Calculated properties

| Crystal | Case | Method | Remark | Result |
|---|---|---|---|---|
| In-Ga-O in the amorphous phase (In:Ga at. ratio 1:1) | metal with a share of the trapped electrons at an O vacancy holding one H (charge -1; with two electrons trapped on metals) | HSE06 ΔSCF on r²SCAN geometries | not checked against measurements; a learned potential made the glass; without the cell's charged background, about 0.2 eV higher per unit of positive charge; some sites may ionize in a larger cell; most sites are probably less stable than at charge +1 | core-level In 3d binding-energy shift (relative to its element's mean in the defect-free film, mean over the 4 sites where it's bonded to 4 O) -0.72 eV; core-level In 3d binding-energy shift (relative to its element's mean in the defect-free film, mean over the 4 sites where it's bonded to 5 O) -0.58 eV |
| Si(001)-2×1:H (otherwise fully H-covered) at +1.5% in-plane strain | reaction Cl* + H* → HCl(g) (recombinative desorption) at neighbouring atoms of two dimers in one row (Si-Cl and Si-H), A = 2.44 nm² per surface cell | r²SCAN+rVV10 | - | Cl-H distance at the transition state (a bond that the reaction forms) 1.35 Å; Si-H distance at the transition state (a bond that the reaction breaks) 2.19 Å; Si-Cl distance at the transition state (a bond that the reaction breaks) 3.35 Å; lower bound on the transition state's imaginary frequency 128 cm-1 |
| TiO2(101) (anatase, clean surface) | ordered monolayer of the thiol C10H5F17S (R-SH → RS* + H*, R = 1H,1H,2H,2H-perfluorodecyl, H* on a surface anion), packing density 2.07 molecules/nm², 2 per supercell | rev-vdW-DF2 | protons moved, so the layer isn't quite the equation's product | number of gauche bonds in the tails 0 per cell; mean number of bonds to the surface 1 per molecule; mean bond length from the molecule's S to the surface's Ti 2.75 Å |
| the reaction Ir(hfac)(CO)2* → Ir(CF3C(O)CC(CF3)O)(CO)2* + H* on Ir(111) | hfac: hexafluoroacetylacetonate | rev-vdW-DF2 | - | C-H distance in the transition state (breaking bond) 1.47 Å; magnitude of the transition state's imaginary frequency (rigid slab) 739 cm-1; net Bader charge on the adsorbate in the transition state -0.45 e; zero-point correction to the forward barrier -0.15 eV |